{"compound": "WSSe", "system": "N dopant on a S site (NS) in a sheet, substituted fraction x = 1/12", "method": "GGA-PBEsol", "net spin magnetisation per cell [Bohr magnetons]": 1, "largest atomic spin magnetic moment [Bohr magnetons]": 0.202}
{"compound": "orthorhombic tantala (Ta2O5)", "space_group": "Cmmm", "system": "(010) surface, 13.0 Å thick film", "method": "GGA-PBEsol", "ionization potential (IP) [eV]": 5.64}
{"compound": "Heusler TiAlRu2", "space_group": "Fm-3m", "system": "neutral Ti vacancy, 32-atom cell", "method": "GGA-PBEsol", "remark": "doubtful", "electronic density of states near the Fermi level (within about 0.4 eV) [states/eV per atom]": 0.773}
{"compound": "Cd5ZnSSe5", "space_group": "Pm", "system": "neutral Zn-on-Cd antisite (site 5 of 5), 24-atom cell, from the pure elements", "method": "GGA-PBEsol", "E_f [eV]": -0.16}
{"compound": "2H-vanadium ditelluride", "system": "2D form, 2-layer stack", "method": "LDA", "remark": "doubtful: it includes the strain energy of another functional's geometry", "cleavage energy Ecl [J/m2]": 0.31}
{"compound": "tetragonal NbGeSb(100) surface", "space_group": "P4/nmm", "system": "7.4 Å thick film", "method": "GGA-PBEsol", "avg. NN distance rNN [Å]": 2.703, "vertical distance between the film's topmost and bottommost nuclei [Å]": 5.571, "minimum atomic pair distance r_min [Å]": 2.603}
{"compound": "tetragonal silicon diselenide (SiSe2)", "space_group": "I-42d", "method": "GGA-PBE", "bulk elastic modulus [GPa]": 19}
{"compound": "orthorhombic hafnium tin oxide HfSnO4", "space_group": "Cmmm", "system": "neutral Hf antisite on the Sn site (HfSn), cell size N_atoms = 24", "method": "GGA-PBE", "calculated largest eigenvalue gap in the neighborhood of the Fermi level [eV]": 2.143, "calculated HOMO-LUMO energy gap ΔEHL [eV]": 2.143}
{"compound": "trigonal magnesium mercury zinc telluride MgHgZnTe3(11-20) surface", "space_group": "P3m1", "system": "9.0 Å thick film", "method": "GGA-PBE", "conduction band minimum below the vacuum level [eV]": 3.67}
{"compound": "cubic CaTiO3", "space_group": "Pm-3m", "system": "neutral Ca vacancy, 40-atom cell, from the pure elements", "method": "SevenNet-0 (machine-learned potential)", "E_f [eV]": 7.29}
{"compound": "monoclinic Ge3SiO8", "space_group": "C2/m", "method": "HSE06@PBE", "calculated largest eigenvalue gap in the neighborhood of the Fermi level [eV]": 4.291, "calculated HOMO-LUMO energy gap ΔEHL [eV]": 4.291}
{"compound": "KAgGeF6", "space_group": "F-43m", "method": "GGA-PBEsol", "calculated largest eigenvalue gap in the neighborhood of the Fermi level [eV]": 2.168, "calculated HOMO-LUMO energy gap ΔEHL [eV]": 2.168}
{"compound": "ScAl2N3", "space_group": "Immm", "method": "LAK", "calculated largest eigenvalue gap in the neighborhood of the Fermi level [eV]": 2.033, "calculated HOMO-LUMO energy gap ΔEHL [eV]": 2.033}
{"compound": "trigonal indium gallium nitride In5GaN6(10-10) surface", "space_group": "P31m", "system": "5.2 Å thick film", "method": "r²SCAN", "avg. NN distance rNN [Å]": 2.035, "vertical distance between the film's topmost and bottommost nuclei [Å]": 3.655, "minimum atomic pair distance r_min [Å]": 1.966}
{"compound": "monoclinic Cd6SSe2Te3", "space_group": "Cm", "method": "PBE+D3(BJ)", "mean atomic volume [Å3/atom]": 31.4}
{"compound": "B2 LiMg(110) surface", "system": "4.8 Å thick film", "method": "MEAM (force field)", "surface energy σ [J/m2]": 0.52}